Calculated properties

Crystal, Symmetry, Case, Method, Remark, Result
dissociation of MoO(H2O)(NH2)* into MoO(NH2)* and H2O* on Mo/N-terminated β-Mo2N(001), -, -, harmonic transition-state theory on optB88-vdW//rev-vdW-DF2, the same calculation in rev-vdW-DF2 missed its lab check on barriers; the saddle is mainly another motion than the bond's breaking, "log10 k_fwd (s⁻¹) at 200 °C 10.0; log10 k_fwd (s⁻¹) at 300 °C 10.6; log10 k_fwd (s⁻¹) at 400 °C 11.0; log10(k_rev/s⁻¹) at 300 °C, per site at unit coverages 9.4"
0.25 ML O(hcp)/Ru(0001)-(2×2), -, "N atom (in C6H18N3Sn; bonded to 2 C and Sn; N-C 1.41 to 1.45 Å, N-Sn 2.12 Å) of reacted Sn(NMe2)4 (split into C6H18N3Sn (on Ru) and C2H6N (on Ru)), areal coverage of 0.99 per square nanometer", r2SCAN on r2SCAN+rVV10 geometries, other products may be lower, Bader atomic charge q(N) in the electronic ground state -1.26 e; q_Bader(N) with the core hole (hole charge included) -1.21 e; Bader electrons gained by the adsorbate upon core-hole creation (overestimates the charge transfer) 0.72
bare Ir(111), -, "C atom (bonded to H, 2 C and Ru; one of 7 alike) of intact adsorbed Ru(EtCp)2, coverage 0.98 per nm²", r2SCAN+rVV10, "partly dissociated, with a bond stretched by over 18%; at best metastable, as a reacted form is lower", interatomic distance between bonded C and H atoms 1.08 Å; smallest bond length d(C–C) 1.41 Å; length of the longest carbon–carbon bond 1.47 Å; interatomic distance between bonded C and Ru atoms 2.17 Å; vertical position with respect to the top non-H surface atom prior to adsorption 3.1 Å
Ta, "Im-3m, #229", "H_i center, supercell, N_sites = 108", r2SCAN meta-GGA, -, largest eigenvalue of the elastic dipole tensor 3.7 eV
a-Ta2O5 with an OH site density of 4.7 sites/nm², -, "reaction O-H* + Hf(NMe2)4 → O-Hf(NMe2)3* + HNMe2 (Hf(NMe2)4 = tetrakis(dimethylamido)hafnium) at a full inhibitor layer of ethanol (bound by EtOH + OH* → C2H5O* + H2O; 4.7 per nm²), less one molecule per cell,, cell footprint 1.27 nm², gas pressure set to 10 Pa", transition-state theory on r2SCAN+rVV10, not checked against measurements; an upper limit; one patch of a glass that a learned potential made; the slab has a lower form; with estimated vibrations, log10 γ (γ = reaction probability per collision) at 250 °C 0.0
hexagonal GaN, -, "H_i–In_Ga pair, charge -1, Cs symmetry, local vibrational mode: the 3rd highest of 3", PBEsol at r2SCAN's lattice, -, "harmonic vibrational frequency (72-site supercell, single k-point) 1146 1/cm"
bare NiAl(110), -, "etch step HF(g) → F (on 1 Al) + H (on 1 Al and 2 Ni) (HF breaking its H-F bond), 0.92 nm² cell", r2SCAN+rVV10, not checked against measurements, E_ads of the reactant prior to reaction (more negative = stronger binding) -0.28 eV; reaction energy from the separated reactants to the product -1.51 eV
"Mo native oxide, modeled as a-MoO3 with 4.1 OH/nm²", -, "reaction [C4H9O3P]H* + MoO2Cl2 → [C4H9O3P]MoO2Cl* + HCl at a full inhibitor layer of butylphosphonic acid (bound by BuPO3H2 + OH* → PC4H10O3* + H2O; 3.4 per nm²), cell footprint 1.46 nm², gas pressure set to 10 Pa", transition-state theory on ωB97M-V//r2SCAN+rVV10, "not checked against measurements; a chelated product may be lower; from a constrained structure, not a true saddle; one patch of a glass that a learned potential made; with estimated vibrations", "base-10 logarithm of the per-site net rate in s⁻¹ at 250 °C, assuming no competing reactions 0.9; base-10 logarithm of the per-site net rate in s⁻¹ at 400 °C, assuming no competing reactions 0.5; base-10 logarithm of the per-site net rate in s⁻¹ at 550 °C, assuming no competing reactions 0.2"
bare Pt(111) slab, -, "one impact of a neutral 14.3 eV Xe atom, 45° off-normal incidence, aimed along a line 1.61 Å from one top-layer Pt atom and 1.20 Å from another, substrate temperature 0 K, depths relative to the highest substrate atom, negative above it", r2SCAN molecular dynamics, "one trajectory, not a mean", E_kin of the projectile at 1.3 fs 14.36 eV; E_kin of the projectile at 16.5 fs 14.40 eV; E_kin of the projectile at 30.6 fs 14.43 eV; E_kin of the projectile at 44.7 fs 14.34 eV; E_kin of the projectile at 59 fs 13.67 eV; E_kin of the projectile at 73.9 fs 11.72 eV
an α-In2Se3-type monolayer of In2S3, -, "at -1% biaxial strain, uniform polarization reversal at fixed lattice", r2SCAN+rVV10, not checked against measurements; rough, barrier out of a deeper well on the path 72 meV per 5-atom cell
polar orthorhombic HfO2, "Pca21, #29", "Si_Hf–N_O pair, energetically preferred configuration in each charge state", DD-r2SCAN, not checked against measurements, "min eig(Pij), elastic dipole tensor, q = +1, EF − E_VBM = 0 (positive for expansion) -7.3 eV; middle eigenvalue of the elastic dipole tensor, charge state +1, EF at the valence band maximum (positive for lattice expansion) 1.5 eV; highest elastic dipole principal value for the defect with charge +1, Fermi level at the top of the valence band (expansion positive) 12.8 eV"
bare Mo(110), -, "reaction [C4H7O]* + Mo(cht)(CO)3 → [C4H7O]Mo(cht)(CO)2* + CO (Mo(cht)(CO)3 = tricarbonyl(cycloheptatriene)molybdenum) at a full inhibitor layer of butanal (bound by butanal → C4H7O* + ½ H2; 5.9 per nm²), less one molecule per cell,, 1.54 nm² cell", optB88-vdW//r2SCAN+rVV10, not checked against measurements; a spectator ligand has slipped on or left its metal; an unconfirmed saddle, ETS relative to the separated reactants 2.19 eV; activation energy from the adsorbed state 2.99 eV
Si-Si bond cleavage in Si(SiH3)2(OH)-SiH3 (a cluster model of silicon) by H2F3⁻ in aqueous solution, -, "3 extra explicit H2O, [etchant] = 1 M, associative pathway", ωB97M-V/SMD//B3LYP-D4, this method missed its lab check, "electronic energy of the reactant complex relative to the isolated reactants -42.3 kJ/mol; ΔE_elec of TS1 (Si–F formation, 2 H transfers) vs. separated reactants -5.9 kJ/mol; electronic energy of the first intermediate (adduct) relative to the separated reactants -21.8 kJ/mol; electronic energy of the second transition state relative to the separated reactants (Si-Si breaks and H transfer) 19.1 kJ/mol; electronic energy of the second intermediate (bond cleaved, new group on the central atom) relative to the separated reactants 14.7 kJ/mol; electronic energy of the third transition state relative to the separated reactants (Si-F forms and 5 H transfers) 17.2 kJ/mol"
3C-SiC, -, "V_Si–V_C pair, 3C polytype, charge 0, spin 1, about C3v symmetry, nucleus: Si with 4 C at 1.83 to 1.91 Å, 1.83 Å from the atom with the most spin, mean of 6 alike", r2SCAN on HSE06 geometries, -, atomic spin population (Voronoi partitioning) 0.008 electrons
Cr adatom on free-standing monolayer 2H-MoSe2, -, -, HSE06 hybrid DFT, a hybrid suits the metal reservoir poorly; not checked against measurements, uncharged-defect formation energy (μ_Cr from bulk bcc Cr) 2.17 eV
"Ta(NMe2)5 adsorbed on bare Si(100), with buckled dimers (p(2×2))", -, "adsorbed without dissociation, 0.85/nm²", ωB97M-V//r2SCAN+rVV10, "the same calculation in r2SCAN+rVV10 missed its lab check; partly dissociated, with a bond stretched by over 18%; at best metastable, as a reacted form is lower in r2SCAN+rVV10", "adsorption energy, negative when adsorption is favourable -2.47 eV"
gaseous Al(Me-amd)Cl2, -, "10 Pa in 100 Pa of N2, Me-amd: N,N'-dimethylacetamidinate", unimolecular rate theory on CCSD(T)//PBE0-D3(BJ), the same calculation in ωB97M-V missed its lab check on main-group rates, "log10 of an upper bound on the total one-step unimolecular decomposition rate in s⁻¹ at 100 °C -22.8; log10 of an upper bound on the total one-step unimolecular decomposition rate in s⁻¹ at 200 °C -15.0; log10 of an upper bound on the total one-step unimolecular decomposition rate in s⁻¹ at 300 °C -10.0; log10 of an upper bound on the total one-step unimolecular decomposition rate in s⁻¹ at 400 °C -6.4; T(k_tot,upper = 0.01 s⁻¹) for one-step unimolecular decomposition 585 °C"
amorphous In-Ga-Zn oxide (In:Ga:Zn = 2:1:3), -, "O atom (bonded to 2 In, 1 Ga and 1 Zn; 2.73 Å from the defect) at interstitial H (charge +1; as a hydroxyl; nearest metals Zn at 2.3 Å, Zn at 2.4 Å, Ga at 2.5 Å, In at 2.9 Å and In at 2.9 Å)", HSE06 on r2SCAN geometries, such values missed their lab check; a learned potential made the glass, ¹⁷O quadrupole coupling C_Q (eQV_zz/h) 3.54 MHz
(0001)-oriented α-Al2O3 with its surface hydroxylated to 15.3 bridging OH per nm², -, "F atom (in F4P; bonded to P; F-P 1.59 Å; one of 2 alike) of reacted PF5 (split into F4HOP (with OH from the slab, with no bond to the surface) and F (on Al)), areal coverage of 0.73 per square nanometer", r2SCAN+rVV10, other products may be lower, vertical position with respect to the top non-H surface atom prior to adsorption 3.8 Å
aqueous-phase ligand exchange [Cu(C2H3O2)(H2O)5]⁺ + C2H3O2⁻ → [Cu(C2H3O2)2(H2O)3] + 2 H2O, -, "ligand, in any protonation state: acetate", r2SCAN-D4/SMD//B3LYP-D4 with no outer waters, the same calculation in ωB97M-V/SMD missed its lab check; the method's mean absolute error on like measurements is 8.8 log units, log10 K_assoc at T = 25 °C 9.1
"dehydrated amorphous SiO2 with strained, exposed Si sites and 1.4 free OH/nm²", -, "N atom (bonded to 3 C, and to Si of the surface) of intact adsorbed NEt3, areal coverage of 0.69 per square nanometer", PBEsol ΔSCF on r2SCAN+rVV10 geometries, "its lab check passed, but had no case like this; one small patch, and a learned potential made the glass; the surface is metastable, as it has a lower form", "N 1s binding energy (referenced to the vacuum level of the adsorbate-free surface, calibrated to one measured line) 406.73 eV"
"InGaZnO4 (amorphous, 6.9 surface OH per nm²)", -, "F atom (bonded to B, and to Ga of the surface) of intact adsorbed BF3, areal coverage of 0.86 per square nanometer", PBEsol ΔSCF on r2SCAN+rVV10 geometries, "its lab check passed, but had no case like this; one small patch, and a learned potential made the glass; the surface is metastable, as it has a lower form; partly dissociated, with a bond stretched by over 18%; a bond of the surface opens", "F 1s binding energy (referenced to the vacuum level of the adsorbate-free surface, calibrated to one measured line) 690.91 eV"
decomposition of surface-bound HCHO to surface-bound HCO and hydrogen adatom on Cu(111), -, -, optB88-vdW//rev-vdW-DF2, not checked against measurements, "reaction energy relative to isolated adsorbed species, without coadsorbate interactions 0.29 eV"
gas-phase reaction Hf(CH3O)(MeCp)2(CH3) + SiH3NHSiH3 → Hf(N(SiH3)2)(CH3O)(MeCp)2 + CH4, -, second reactant: a molecular model of an imide bridge; surface modeled: silicon nitride, transition-state theory with Eckart tunneling on r2SCAN-D4//ωB97X-D3(BJ), not checked against measurements, log10 of the bimolecular rate constant in cm³/(molecule·s) at 100 °C (high-pressure limit) -29.3; log10 of the bimolecular rate constant in cm³/(molecule·s) at 200 °C (high-pressure limit) -27.0; log10 of the bimolecular rate constant in cm³/(molecule·s) at 300 °C (high-pressure limit) -25.4; log10 of the bimolecular rate constant in cm³/(molecule·s) at 400 °C (high-pressure limit) -24.2
gas-phase reaction WCl5(NH2) → WCl5 + NH2, -, -, a collision-limit estimate on r2SCAN-D4//PBE0-D3(BJ), not checked against measurements; spin-orbit coupling is treated only roughly, upper limit of log10 k∞ (k∞ in s⁻¹) at 200 °C -7.0; upper limit of log10 k∞ (k∞ in s⁻¹) at 300 °C -2.6; upper limit of log10 k∞ (k∞ in s⁻¹) at 400 °C 0.5
Al(C2H5)Cl2(ads) → Al(C2H5)Cl(ads) + Cl(ads) on Al3Sc(111) with mixed Al/Sc termination, -, -, RPBE//rev-vdW-DF2, this method puts whole depositions too far uphill, "reaction energy relative to isolated adsorbed species, without coadsorbate interactions -0.26 eV"
reaction Rh(acac)(CO)2(g) + 1/2 BH3(g) → Rh(s) + 1/2 BH2OC(CH3)(CHC(CH3)(O))(g) + 2 CHCOH(g) + 1/2 CO2(g), -, acac: acetylacetonate, ωB97M(2) with measured sublimation enthalpies, the same calculation in ωB97M-V missed its lab check, reaction enthalpy at 298 K 4.01 eV
amorphous In-Ga-Zn oxide (In:Ga:Zn = 3:1:1), -, "O atom (bonded to 3 In and 1 Ga; 3.16 Å from the defect) at an O vacancy (charge 0; the missing O was bonded to 3 In and 1 Ga; nearest metals In at 1.7 Å, Ga at 1.7 Å, In at 2.6 Å, In at 2.8 Å and In at 3.5 Å)", LAK on r2SCAN geometries, such values missed their lab check; a learned potential made the glass, ¹⁷O quadrupole coupling C_Q (eQV_zz/h) -3.81 MHz
isolated system of one neutral chromium atom and one neutral lutetium atom, -, "lowest-energy state found, zero impact parameter, as a function of c.m. collision energy", scalar-relativistic ωB97M-V, not checked against measurements, apsis of the collision at 1 eV 2.039 Å; apsis of the collision at 3 eV 1.768 Å; apsis of the collision at 10 eV 1.518 Å; apsis of the collision at 30 eV 1.288 Å; apsis of the collision at 100 eV 1.040 Å; apsis of the collision at 300 eV 0.831 Å
osbornite (TiN), -, "diffusion of the Ag_Ti-V_Ti complex, path: the lowest for long-range travel", RPBE, a rival form or path lies close; not checked against measurements, "activation volume for migration (positive when the barrier increases with pressure) 6.1 Å^3; lowest slope of migration energy vs. tensile biaxial strain in the (001) plane among hop orientations -159 meV/%; dE_m/dε for in-plane biaxial strain, (001) plane (ε > 0 in tension, max. over orientations) -150 meV/%; minimum strain derivative of the migration barrier over orientations, uniaxial stress along [100] (tensile strain positive) -65 meV/%; highest change in migration barrier per unit tensile strain over all orientations, uniaxial stress along [100] -57 meV/%"
[Cu(C2F3O2)(H2O)3] dissolved in water, -, "distorted tetrahedral, singlet, ligand bound by 1 carboxyl O; ligand, in any protonation state: trifluoroacetate", B3LYP-D4/C-PCM with no outer waters, -, maximum harmonic frequency ω_max 3836 1/cm
the gas-phase dissociative ionization e⁻ + NH2F → NHF⁺ + H + 2 e⁻, -, -, ωB97M-V//ωB97X-D3(BJ), not checked against measurements; a ground state's spin is unsure, thermochemical onset at 0 K 15.45 eV